Computed values

With r²SCAN with half a core hole, we obtain for an O atom (neighbours Ga at 1.87 Å (which has 4 O), Zn at 1.93 Å (4 O), In at 2.23 Å (6 O); 1.43 Å from the defect) at an O vacancy (charge +2; the missing O was bonded to 2 Ga and 1 Zn; nearest metals Zn at 2.0 Å, Ga at 2.3 Å, Ga at 2.6 Å, In at 3.0 Å and Ga at 3.7 Å) in amorphous mixed oxide of indium, gallium and zinc in the atomic proportions 1:4:1 (1 eV broadening, energy scale calibrated to ZnO's measured peak) (remark: not checked against measurements; a learned potential made the glass; includes a lasting rearrangement of the glass) an absolute height of the 1st of 3 peaks in the oxygen K-edge absorption spectrum of 1.31 Mb, a σ_peak (O K-edge, 2nd of 3 peaks) of 1.20 Mb and a σ_abs at the 3rd of 3 O K-edge peaks of 0.43 Mb.
With r²SCAN+rVV10, we obtain for an O atom (bonded to P of the surface) of reacted N2O (split into N2 (with no bond to the surface) and O (on P)) on bare InP(110) (coverage 0.68 per nm²) (remark: other products may be lower) an adsorbate–surface O–P bond length of 1.51 angstrom and a height above the topmost non-hydrogen atom of the adsorbate-free surface of 1.0 angstrom.
With r2SCAN meta-GGA, we obtain for an O vacancy (charge +2) in amorphous InGaZnO4 (cooled at 3 K/ps) (remark: not checked against measurements; a learned potential made the glass; with the core hole its sign may differ; some sites aren't minima in HSE06; some sites include a lasting rearrangement of the glass) a 1σ spread of the initial-state O 1s core-level shift over 38 defect sites, each averaged over all O within 4 Å of the defect, referenced to the same atoms without the defect of 0.14 eV.
With PBEsol on HSE06 geometries, we obtain for a nitrogen–germanium defect pair (N(O)–Ge(Y)) in C-type Y2O3 (charge -1, spin 1/2, on the Y site with 6 O at a mean 2.28 Å, about C1 symmetry) (remark: this charge is never the stable one) a total net spin on germanium atoms of 0.42 electrons, a total net spin on nitrogen atoms of 0.16 electrons, a total net spin on oxygen atoms of 0.36 electrons and a total net spin on yttrium atoms of 0.07 electrons.
Calculations on substitutional cobalt on the hafnium site in o-HfO2 (space group Pca21, orthorhombic) with r2SCAN meta-GGA (remark: this charge state isn't settled) yield a Co site-projected magnetic moment inside the PAW augmentation sphere, defect charge +2 of 0.83 μ_B, a Co site-projected magnetic moment inside the PAW augmentation sphere, defect charge +1 of 1.30 μ_B, a Co site-projected magnetic moment inside the PAW augmentation sphere, defect charge -1 of 3.03 μ_B, a Co site-projected magnetic moment inside the PAW augmentation sphere, defect charge -2 of 2.69 μ_B and a Co site-projected magnetic moment inside the PAW augmentation sphere, defect charge -3 of 1.98 μ_B.
With r²SCAN+rVV10 with PBEsol's Born charges and ε∞, we obtain for perovskite SrHfO3 with 2 Er for Hf and 1 O vacancy in 8 formula units (lowest arrangement found, stress-free, space group Pm, pseudocubic axes a ≤ b ≤ c, single domain at 0 K and fixed strain) (remark: not checked against measurements) a dielectric constant along a between fields of ±1 MV/cm of 29.3, a dielectric polarisation induced along a by a 1 MV cm⁻¹ field of 2.50 μC cm⁻² and an energy storage density (ESD) for a field of 1 MV/cm parallel to a of 1.26 J/cm³.
With r²SCAN+rVV10, we obtain for the band of the symmetric C-H stretch of CH3 bonded to Si (3 modes per cell) at the reacting site before the step O-SiMe3* + ZnEt2 → O-ZnEt* + SiMe3Et (earlier: SiMe3(NMe2) binds at O-H and loses NMe2 as HNMe2) on alpha-cristobalite SiO2 (101) surface carrying 4.9 × 10¹⁴ single silanols/cm² (1.6 nm² cell) (remark: such values missed their lab check in r2SCAN+rVV10) a harmonic freq. (intensity-weighted avg.) of 3008 cm⁻¹, a Morse-corrected vibrational frequency of 2882 cm⁻¹ and an ω_harm (D in place of H) of 2162 cm⁻¹.
With r²SCAN-D4/SMD//B3LYP-D4, we obtain for the aqueous cleavage of the Ga-Sb bond of GaCl2(H2O)-SbH2 (a cluster model of GaSb) by HCl (3 further explicit waters, etchant at 1 mol/L, its parts already together, a second alternative to the lowest path found, a path on which the metal first binds the new group) (remark: this method missed its lab check; the vibrations don't confirm a saddle; the metal has fewer neighbors than in many solids, so may react far more easily than its film; the metal may hold too few waters; ωB97M-V's barriers on metals are below measured ones) a Gibbs free energy barrier at 25 °C (largest rise from the reactants or any preceding minimum) of 69.5 kJ/mol.
Calculations on a hydrogen–nitrogen defect pair (H(i)–N(O)) in rutile SnO2 (charge 0, Cs symmetry, local vibrational mode: the 3rd highest of 4, a bend or wag of H across its bond to N) with HSE06 at r²SCAN's lattice yield a harmonic wavenumber of 976 cm⁻¹.
Calculations on Ge interstitial in a-ZrO2 (charge +2, Fermi level at mid-gap, mean over cells' lowest sites) with r²SCAN+rVV10 on r²SCAN geometries (remark: not checked against measurements; a learned potential made the glass) yield a solution energy with bulk germanium as the reference state of -0.01 eV and a solution energy relative to a free Ge atom of -4.06 eV.
Calculations on a lanthanum–aluminum defect pair (La(Zr)–Al(Zr)) in monoclinic ZrO2 (charge -2, atom: Al with 6 O at 1.84 to 2.11 Å, part of the defect) with HSE06 ΔSCF on r²SCAN geometries (remark: such values missed their lab check, which had only other elements) yield an Al 2p core-level binding energy shift relative to substitutional Al on the Zr site in charge state -1 of -0.42 eV.
With LAK on r²SCAN geometries, we obtain for an O atom (bonded to 2 Ga and 1 Zn; 3.78 Å from the defect) at an O vacancy (charge 0; the missing O was bonded to 2 Ga and 1 Zn; nearest metals Ga at 1.3 Å, Zn at 1.8 Å, Ga at 2.4 Å, Ga at 2.9 Å and Zn at 3.5 Å) in amorphous Ga-Zn oxide (Ga:Zn = 5:1) (remark: such values missed their lab check; a learned potential made the glass) a ¹⁷O QCC (C_Q) of 4.81 MHz.
With ωB97X-D3(BJ), we obtain for the transition state for the gas-phase ligand-exchange reaction B(CH2CH3)2(CH3) + Zn(C2H5)2 → B(CH2CH3)3 + Zn(C2H5)(CH3) (singlet path, step 2 of 2) a Zn–C distance (bond formed in the reaction) of 2.03 angstrom and a Zn–C Mayer BO (bond made in the reaction) of 0.79.
Calculations on Fe on Al's site in AlSb (space group F-43m) (neutral, 5 unpaired electrons, 1e20 defects/cm³) with PBEsol (partly with r²SCAN force constants) + T-matrix and Boltzmann transport (remark: the same calculation in r2SCAN missed its lab check; leaves out scattering by the defect's spin or reorientation) yield a mean phonon-defect scattering rate at 0.5 THz (mass perturbation only) of 0.0049 ns⁻¹, a mean phonon-defect scattering rate at 1 THz (mass perturbation only) of 0.12 ns⁻¹, a mean phonon-defect scattering rate at 1.5 THz (mass perturbation only) of 2.2 ns⁻¹, a mean phonon-defect scattering rate at 2 THz (mass perturbation only) of 4.6 ns⁻¹ and a mean phonon-defect scattering rate at 3 THz (mass perturbation only) of 1.2 ns⁻¹.
With HSE06 hybrid DFT, we obtain for Pd on Mg's site in MgZnO2 (space group Pmc21) (an ordered alloy) a PL FWHM (300 K, electron capture, initial charge +1) of 0.62 eV.
Calculations on the decomposition SiIOH* → OH* + SiI* on MoSi2(110) (tetragonal, Mo/Si-terminated) with r²SCAN+rVV10//rev-vdW-DF2 (remark: not checked against measurements) yield an energy of reaction with all species adsorbed separately of 0.17 eV.
Calculations on subsurface interstitial O under the stepped Ir(211) surface (the most weakly bound atom of an adsorbed layer of 5.5 O atoms/nm² (4 per cell), with the others left on the surface, most stable site up to 2.15 Å deep) with rev-vdW-DF2 yield a maximum host displacement Δr_max due to all O atoms in the cell of 0.66 angstrom and an energy cost of the host-lattice distortion caused by all O atoms in the cell together of 3.09 eV.
With HSE06 on r²SCAN geometries, we obtain for an O atom (bonded to 2 In and 1 Ga at 1.90 to 2.15 Å) in amorphous In-Ga-Zn oxide (In:Ga:Zn = 3:2:1) (defect-free, quenched sample 3) (remark: such values missed their lab check; a learned potential made the glass) a ¹⁷O QCC (C_Q) of 3.84 MHz.
Calculations on the aqueous Sn(OH)F2-OSn(OH)3 + HCl reaction (Sn–O cleavage, SnO2 cluster model) (3 further explicit waters, etchant at 1 mol/L, its parts already together, a path on which the metal first binds the new group) with ωB97M-V/SMD//B3LYP-D4 (remark: this method missed its lab check; includes the metal's uptake of water; the metal may hold too few waters; forms with a further bridge, which can be much lower, were left out) yield a G_rel of the reactant complex (RC) at 25 °C, with the infinitely separated reactants set to zero of -124.0 kJ/mol, a G(TS1) − G(separated reactants) for Sn–Cl formation at 25 °C of -102.3 kJ/mol, a relative Gibbs energy ΔG of the intermediate (bond uncleaved, incoming non-water group bound to the metal, 25 °C, separated reactants as zero) of -184.0 kJ/mol, a ΔG‡(TS2) with respect to the separated reactants for Sn–O bond scission at 25 °C of -127.0 kJ/mol and a G(product complex) − G(separated reactants) at 25 °C of -146.7 kJ/mol.
Calculations on CH2CHNCCH2 on Co/Si-terminated CoSi2(110) with rev-vdW-DF2 (remark: the surface itself rearranges) yield a shortest C–Si bond length between adsorbate and surface of 1.91 angstrom, a shortest N–Co bond length between adsorbate and surface of 1.98 angstrom, a length of the longest C-C bond within the adsorbed species of 1.52 angstrom and a longest C-N bond length in the adsorbate of 1.48 angstrom.
With rev-vdW-DF2, we obtain for Ru(CH2CHCH2)2(cod) adsorbed on Ru(0001) precovered with 10.1 H per nm² (1.59 nm² cell, cod: 1,5-cyclooctadiene) (remark: the search may have missed a lower arrangement of the layer) a shortest C–Ru bond length between adsorbate and surface of 2.32 angstrom, a longest Ru-C bond length in the adsorbate of 2.39 angstrom and a length of the longest C-C bond within the adsorbed species of 1.54 angstrom.
Calculations on a nitrogen–gallium defect pair (N(O)–Ga(In)) in bixbyite In2O3 (space group Ia-3, cubic) (in its lowest form at each charge) with r2SCAN meta-GGA (remark: its two charges lie on unlike sites or axes; not checked against measurements) yield an acceptor ionization energy (0/-) of 1.40 eV, a pressure derivative of the (0/-1) level position above the valence-band maximum of 5 meV/GPa and a ∂(E_CBM − ε(0/-1))/∂P of 28 meV/GPa.
With transition-state theory with Eckart tunneling on PBE0-D3(BJ)//ωB97X-D3(BJ), we obtain for the gas-phase abstraction reaction of SiH2I2 with NH2 to give SiHI2 and NH3 a decadic logarithm of the reaction rate constant in cm³ per molecule per second at 100 °C in the high-pressure limit of -12.1, a decadic logarithm of the reaction rate constant in cm³ per molecule per second at 200 °C in the high-pressure limit of -12.2, a decadic logarithm of the reaction rate constant in cm³ per molecule per second at 300 °C in the high-pressure limit of -12.3 and a decadic logarithm of the reaction rate constant in cm³ per molecule per second at 400 °C in the high-pressure limit of -12.3.
Calculations on an oxygen–oxygen defect pair (O(As)–O(As)) in ZB GaAs (charge +2, C2v symmetry, local vibrational mode: the 5th highest of 6, shared by the defect's O and O) with r2SCAN meta-GGA yield a harmonic wavenumber of 304 cm⁻¹ and an ω_harm (¹⁸O substituted for ¹⁶O at both defect O atoms) of 292 cm⁻¹.
With HSE06 hybrid DFT, we obtain for substitutional antimony on the gallium site in β-Ga2O3 (on the Ga site with 6 O neighbours at a mean 2.00 Å, net spin 0 μB at charge +2 and 1 μB at charge +1) (remark: one charge is never the lowest (negative U); the host also self-traps holes; from an extrapolated curve; such barriers missed their lab check, and real ones can be far lower) a Marcus activation energy for hole capture by the defect in charge state +1 of 1.46 eV.
With RPBE, we obtain for Mo_Al at the RuAl(110)/α-quartz SiO2(0001) coincidence interface with O-terminated SiO2 (one solute atom per 1.26 nm², matched at 10:6 surface cells, rotated by 0°, SiO2 strained by 1.1% and -1%) (remark: the same calculation in r2SCAN missed its lab check; an idealized interface, with no sites tried inside the SiO2; the partner has distorted; the host has moments that may be an artifact; the interface was relaxed in a higher electronic state; the conductor would break within itself first; the fracture surfaces are metastable; the bare oxygen-rich face may have a lower form) an effect of solute on work of separation, per solute atom, Rice-Wang (positive = cohesion-enhancing, negative = embrittling), RuAl-side fracture surface carrying the solute of 0.02 eV.
Calculations on Ag on Al's site in α-Al2O3 (space group R-3c) (charge -1, spin 1/2, about C1 symmetry, nucleus: O with 3 Al at 1.77 to 1.89 Å and 1 Ag at 2.10 Å, 2.1 Å from the atom with the most spin) with r²SCAN on HSE06 geometries yield a ¹⁷O quadrupole coupling constant of 1.97 MHz and a Voronoi atomic spin population ρ of 0.029 electrons.
Calculations on a neutral S atom on C's site in H-covered diamond(110) (1.07 nm² cell) with r²SCAN+rVV10 (remark: a carrier lies partly on the slab's underside; its electronic state is in doubt; the reference's carrier lies at the surface, so it depends on that one's depth) yield a Bader charge of S in the second subsurface layer of 0.52 e, a S Bader charge (4th atomic layer) of 0.55 e and a Bader charge of S in layer 5 of 0.54 e.
With optB88-vdW//rev-vdW-DF2, we obtain for Al(hfac)(CH3)2 adsorbed on Al/Cu-terminated η2-CuAl(001) (axes b < c < a) (hfac: hexafluoroacetylacetonate) (remark: the same calculation in rev-vdW-DF2 missed its lab check on binding energies) a G_ads (harmonic), 10 Pa, 200 °C of -1.48 eV, a G_ads (harmonic), 10 Pa, 300 °C of -1.15 eV and a G_ads (harmonic), 10 Pa, 400 °C of -0.82 eV.
Calculations on tetragonal (P42/nmc) ZrO2 with Mg on 3.12% of the cation sites and Nb on 6.25% of the cation sites (stress-free, one quasi-random Zr29Nb2MgO64 cell) with GGA-PBEsol (remark: the same calculation in r2SCAN+rVV10 missed its lab check) yield an energy relative to the polar orthorhombic Pca2_1 phase of 20.1 meV per formula unit.
With ωB97X-D3(BJ), we obtain for the gas-phase abstraction Ir(MeCp)(chd) + O → Ir(cyclo[CH2CHCHCHCHCH])(MeCp) + OH (chd: 1,3-cyclohexadiene) a ΔS_rxn at 298 K and 1 bar of 32.0 J/(mol K) and a ZPE contribution to the enthalpy of reaction of -16.0 kJ/mol.
Calculations on bare ZrN(100) following sulfur adsorption, 19.1 × 10¹⁴ cm⁻² S added (0.84 nm² cell) with r²SCAN+rVV10 (remark: a rebuilt layer, which a real surface needn't reach; the slab may be too thin) yield a mean net Bader charge before modification, lifted surface Zr atoms bonded to 4 added S atoms of 1.96 e, an average Bader charge after modification on lifted surface Zr bonded to 4 added S of 2.22 e, a mean bond length before surface treatment for the retained back bonds to nitrogen of a lifted surface zirconium atom binding 4 added S of 2.318 angstrom and an average length of the intact Zr–N back bonds after surface modification (lifted surface Zr bonded to 4 added S) of 2.095 angstrom.